Relaxed structures from a DFT study of N2O adsorbed on fluorinated bixbyite In2O3(111), with 3.4 bridging F per nm²

They can include metastable forms and reference structures, such as a clean host or a free molecule. Learned potentials proposed many of the starting structures, and made any amorphous part.

A slab (F12In48N2O67), relaxed in r2SCAN+rVV10 with the first 43 atoms held:
129
Lattice="14.3236 0 0 -7.1618 12.4046 0 0 0 26" pbc="T T F"
F 4.151 0.143 5.001
F 12.12 3.526 5
F 5.206 8.733 5
F -0.077 6.39 5.285
F 1.662 9.144 5.285
F -1.592 9.274 5.285
O 3.451 6.006 5.653
O -3.689 6.41 5.653
O 0.231 12.391 5.653
O 8.844 3.03 5.839
O 5.36 3.228 5.839
O 7.274 6.145 5.839
O 10.521 0.148 5.889
O 2.026 3.216 5.889
O 8.93 9.039 5.889
In -1.907 5.341 6.19
In 3.485 8.084 6.189
In -1.586 11.382 6.19
In 3.672 1.929 6.34
In 7.034 1.99 6.258
In 10.812 2.217 6.339
In 9.079 5.097 6.258
In 5.365 5.315 6.258
In 6.994 8.256 6.339
In -0.003 8.269 6.433
In 1.715 5.209 6.535
In -3.512 8.311 6.535
In 1.789 11.287 6.535
In 0.351 2.24 6.654
In -5.401 10.977 6.654
In 5.042 11.591 6.654
O 1.878 0.639 6.799
O 12.827 1.309 6.797
O 6.772 10.455 6.797
O -0.246 4.362 7.107
O 3.502 10.012 7.106
O -3.265 10.432 7.107
O 5.278 0.785 7.202
O 11.001 4.179 7.202
O 5.2 7.438 7.201
O -1.668 7.31 7.318
O 1.661 7.307 7.317
O -0.001 10.191 7.318
O 7.312 2.244 8.33
O 5.451 4.943 8.326
O 8.717 5.208 8.328
O 10.553 1.844 8.535
O 3.48 2.339 8.536
O 7.446 8.218 8.535
O 1.933 4.872 8.708
O -3.913 8.289 8.707
O 1.97 11.645 8.706
O 0.294 2.024 8.835
O -5.562 11.136 8.834
O 5.261 11.65 8.833
In 2.059 0.867 9.151
In 5.42 1.285 9.209
In 12.54 1.352 9.152
In 10.494 4.05 9.207
In 5.566 7.064 9.206
In 6.88 10.183 9.154
In -0.001 4.143 9.318
In -3.581 10.331 9.312
In 3.574 10.337 9.31
In 7.159 4.132 9.367
In 8.758 1.204 9.464
In 3.824 4.215 9.462
In 1.782 6.919 9.473
In 8.897 6.981 9.463
In -2.064 7.395 9.472
In 0.273 10.488 9.47
O -0.302 6.249 9.79
O 1.896 9.028 9.782
O -1.605 9.533 9.788
O -1.927 3.395 9.928
O 5.18 9.039 9.93
O -3.262 12.371 9.931
O 6.877 0.043 10.127
O 10.835 5.932 10.124
O 3.768 6.417 10.118
O 5.596 3.041 10.379
O 8.886 3.326 10.38
O 6.995 6.03 10.379
O 1.661 0.962 11.295
O 12.651 0.96 11.297
O 7.162 10.478 11.298
O 9.123 0.844 11.465
O 0.249 3.938 11.53
O 3.324 4.076 11.464
O 9.021 7.479 11.464
O -3.889 10.213 11.517
O 3.627 10.66 11.517
O 1.506 6.962 11.787
O -1.881 7.626 11.822
O 0.379 10.203 11.827
In -0.355 6.049 11.989
In 2.112 9.077 11.967
In -1.764 9.688 11.973
In -1.716 3.06 12.091
In 5.361 9.397 12.098
In -3.662 12.345 12.097
In 14.319 -0.001 12.165
In 7.332 0.006 12.322
In 3.503 6.047 12.309
In 10.637 6.34 12.317
In 10.838 0.18 12.444
In 1.895 2.912 12.433
In 8.739 9.296 12.443
In 8.957 2.954 12.461
In 5.238 3.161 12.459
In 7.275 6.281 12.459
O -2.039 5.047 12.747
O -1.775 11.621 12.75
O 3.792 8.124 12.752
O 7.051 2.111 12.875
O 8.953 5.05 12.878
O 5.459 5.233 12.874
O 3.668 1.836 13.003
O 10.888 2.253 13.011
O 6.917 8.303 13.008
F 0.063 1.881 13.331
F -5.562 11.41 13.326
F 5.497 11.514 13.327
F -4.145 8.135 13.643
F 1.952 11.916 13.642
F 2.179 4.724 13.658
O 0.011 6.489 14.459
N -0.079 5.502 15.12
N -0.165 4.577 15.744

A slab (F12In48N2O67), relaxed in r2SCAN+rVV10 with the first 43 atoms held:
129
Lattice="14.3236 0 0 -7.1618 12.4046 0 0 0 26" pbc="T T F"
F 4.151 0.143 5.001
F 12.12 3.526 5
F 5.206 8.733 5
F -0.077 6.39 5.285
F 1.662 9.144 5.285
F -1.592 9.274 5.285
O 3.451 6.006 5.653
O -3.689 6.41 5.653
O 0.231 12.391 5.653
O 8.844 3.03 5.839
O 5.36 3.228 5.839
O 7.274 6.145 5.839
O 10.521 0.148 5.889
O 2.026 3.216 5.889
O 8.93 9.039 5.889
In -1.907 5.341 6.19
In 3.485 8.084 6.189
In -1.586 11.382 6.19
In 3.672 1.929 6.34
In 7.034 1.99 6.258
In 10.812 2.217 6.339
In 9.079 5.097 6.258
In 5.365 5.315 6.258
In 6.994 8.256 6.339
In -0.003 8.269 6.433
In 1.715 5.209 6.535
In -3.512 8.311 6.535
In 1.789 11.287 6.535
In 0.351 2.24 6.654
In -5.401 10.977 6.654
In 5.042 11.591 6.654
O 1.878 0.639 6.799
O 12.827 1.309 6.797
O 6.772 10.455 6.797
O -0.246 4.362 7.107
O 3.502 10.012 7.106
O -3.265 10.432 7.107
O 5.278 0.785 7.202
O 11.001 4.179 7.202
O 5.2 7.438 7.201
O -1.668 7.31 7.318
O 1.661 7.307 7.317
O -0.001 10.191 7.318
O 7.312 2.243 8.329
O 5.45 4.942 8.326
O 8.716 5.208 8.327
O 10.553 1.844 8.535
O 3.48 2.338 8.536
O 7.446 8.218 8.535
O 1.933 4.872 8.708
O -3.912 8.29 8.707
O 1.971 11.645 8.707
O 0.294 2.025 8.836
O -5.562 11.136 8.834
O 5.261 11.65 8.834
In 2.059 0.867 9.152
In 5.42 1.284 9.209
In 12.54 1.352 9.152
In 10.493 4.05 9.207
In 5.567 7.064 9.205
In 6.879 10.184 9.154
In -0.001 4.144 9.319
In -3.581 10.331 9.312
In 3.574 10.337 9.311
In 7.159 4.132 9.367
In 8.758 1.204 9.464
In 3.824 4.215 9.461
In 1.781 6.918 9.474
In 8.897 6.981 9.462
In -2.064 7.395 9.473
In 0.273 10.488 9.47
O -0.302 6.249 9.796
O 1.895 9.027 9.783
O -1.605 9.535 9.788
O -1.927 3.395 9.928
O 5.18 9.039 9.931
O -3.262 12.371 9.931
O 6.877 0.044 10.128
O 10.832 5.933 10.122
O 3.769 6.418 10.116
O 5.596 3.041 10.38
O 8.886 3.326 10.38
O 6.994 6.03 10.379
O 1.661 0.963 11.296
O 12.651 0.96 11.297
O 7.162 10.479 11.298
O 9.123 0.844 11.465
O 0.25 3.939 11.533
O 3.325 4.076 11.464
O 9.019 7.479 11.464
O -3.89 10.215 11.517
O 3.626 10.659 11.517
O 1.509 6.958 11.785
O -1.885 7.627 11.816
O 0.379 10.203 11.827
In -0.356 6.052 12
In 2.111 9.075 11.967
In -1.765 9.688 11.973
In -1.716 3.061 12.091
In 5.36 9.398 12.098
In -3.662 12.346 12.097
In 14.319 -0.001 12.164
In 7.333 0.006 12.322
In 3.509 6.048 12.304
In 10.636 6.342 12.316
In 10.839 0.181 12.444
In 1.895 2.915 12.435
In 8.739 9.297 12.443
In 8.957 2.954 12.461
In 5.238 3.161 12.459
In 7.276 6.282 12.458
O -2.043 5.047 12.74
O -1.775 11.621 12.75
O 3.791 8.124 12.754
O 7.052 2.111 12.876
O 8.953 5.05 12.877
O 5.461 5.233 12.874
O 3.666 1.837 13.005
O 10.888 2.252 13.011
O 6.916 8.304 13.009
F 0.062 1.881 13.333
F -5.564 11.41 13.327
F 5.496 11.514 13.328
F -4.146 8.137 13.643
F 1.953 11.917 13.643
F 2.189 4.732 13.661
N 0.007 6.569 14.498
N 0.228 5.801 15.296
O 0.447 5.019 16.131

A slab (F12In48N2O67), relaxed in r2SCAN+rVV10 with the first 43 atoms held:
129
Lattice="14.3236 0 0 -7.1618 12.4046 0 0 0 26" pbc="T T F"
F 4.151 0.143 5.001
F 12.12 3.526 5
F 5.206 8.733 5
F -0.077 6.39 5.285
F 1.662 9.144 5.285
F -1.592 9.274 5.285
O 3.451 6.006 5.653
O -3.689 6.41 5.653
O 0.231 12.391 5.653
O 8.844 3.03 5.839
O 5.36 3.228 5.839
O 7.274 6.145 5.839
O 10.521 0.148 5.889
O 2.026 3.216 5.889
O 8.93 9.039 5.889
In -1.907 5.341 6.19
In 3.485 8.084 6.189
In -1.586 11.382 6.19
In 3.672 1.929 6.34
In 7.034 1.99 6.258
In 10.812 2.217 6.339
In 9.079 5.097 6.258
In 5.365 5.315 6.258
In 6.994 8.256 6.339
In -0.003 8.269 6.433
In 1.715 5.209 6.535
In -3.512 8.311 6.535
In 1.789 11.287 6.535
In 0.351 2.24 6.654
In -5.401 10.977 6.654
In 5.042 11.591 6.654
O 1.878 0.639 6.799
O 12.827 1.309 6.797
O 6.772 10.455 6.797
O -0.246 4.362 7.107
O 3.502 10.012 7.106
O -3.265 10.432 7.107
O 5.278 0.785 7.202
O 11.001 4.179 7.202
O 5.2 7.438 7.201
O -1.668 7.31 7.318
O 1.661 7.307 7.317
O -0.001 10.191 7.318
O 7.311 2.244 8.33
O 5.447 4.944 8.328
O 8.714 5.207 8.327
O 10.553 1.844 8.535
O 3.48 2.338 8.535
O 7.445 8.218 8.534
O 1.932 4.873 8.709
O -3.911 8.29 8.707
O 1.97 11.644 8.707
O 0.294 2.024 8.835
O -5.562 11.137 8.833
O 5.262 11.65 8.833
In 2.059 0.867 9.152
In 5.42 1.285 9.209
In 12.539 1.352 9.151
In 10.494 4.05 9.208
In 5.565 7.065 9.206
In 6.88 10.184 9.152
In -0.002 4.143 9.32
In -3.581 10.331 9.311
In 3.575 10.337 9.309
In 7.158 4.133 9.368
In 8.757 1.204 9.465
In 3.822 4.213 9.462
In 1.778 6.919 9.475
In 8.898 6.981 9.461
In -2.062 7.395 9.475
In 0.272 10.488 9.47
O -0.296 6.25 9.801
O 1.894 9.024 9.784
O -1.605 9.534 9.788
O -1.927 3.394 9.926
O 5.181 9.04 9.929
O -3.261 12.371 9.93
O 6.876 0.043 10.127
O 10.833 5.935 10.117
O 3.762 6.422 10.12
O 5.596 3.041 10.38
O 8.886 3.326 10.38
O 6.992 6.031 10.379
O 1.662 0.965 11.295
O 12.651 0.959 11.297
O 7.164 10.48 11.296
O 9.121 0.843 11.466
O 0.25 3.934 11.529
O 3.326 4.077 11.464
O 9.019 7.479 11.462
O -3.89 10.216 11.515
O 3.628 10.662 11.512
O 1.499 6.967 11.827
O -1.882 7.627 11.82
O 0.378 10.203 11.83
In -0.359 6.038 12.006
In 2.116 9.084 11.963
In -1.767 9.687 11.972
In -1.716 3.058 12.094
In 5.365 9.402 12.097
In -3.663 12.348 12.097
In 14.321 0 12.162
In 7.331 0.006 12.321
In 3.515 6.05 12.305
In 10.635 6.342 12.316
In 10.838 0.181 12.443
In 1.894 2.918 12.439
In 8.741 9.297 12.443
In 8.957 2.955 12.462
In 5.238 3.161 12.459
In 7.276 6.283 12.459
O -2.054 5.043 12.722
O 3.797 8.129 12.746
O -1.776 11.621 12.75
O 7.051 2.111 12.876
O 8.951 5.05 12.875
O 5.462 5.233 12.873
O 3.665 1.839 13.006
O 10.886 2.249 13.012
O 6.919 8.306 13.008
F 0.062 1.876 13.33
F -5.561 11.411 13.325
F 5.497 11.509 13.324
F -4.145 8.141 13.64
F 1.953 11.907 13.64
F 2.189 4.742 13.653
O -0.075 6.552 14.493
N 0.98 6.866 14.948
N 1.964 7.174 15.385
